Computed values

Calculations on the reactant complex of the gas-phase ligand exchange Ni(acac)2 + Al(CH3)3 → Ni(acac)(CH3) + Al(acac)(CH3)2 (triplet; acac: acetylacetonate) with ωB97X-D3(BJ) yield an Al-O internuclear distance for the bond formed in going from reactants to products of 1.89 Å and a bond order (Mayer) of the Al–O bond formed on going from reactants to products of 0.51.
Calculations on the reactant complex of the gas-phase ligand exchange Ru(acac)2(CO)2 + Al(CH3)3 → Ru(acac)(CH3)(CO)2 + Al(acac)(CH3)2 (singlet; acac: acetylacetonate) with ωB97X-D3(BJ) yield an Al-O internuclear distance for the bond formed in going from reactants to products of 2.01 Å and a bond order (Mayer) of the Al–O bond formed on going from reactants to products of 0.38.
Calculations on the reactant complex of the gas-phase ligand exchange HfH2(CH3O)2 + AlH3 → HfH3(CH3O) + AlH2(CH3O) (singlet) with ωB97X-D3(BJ) yield an Al-O internuclear distance for the bond formed in going from reactants to products of 4.06 Å and a bond order (Mayer) of the Al–O bond formed on going from reactants to products of 0.00.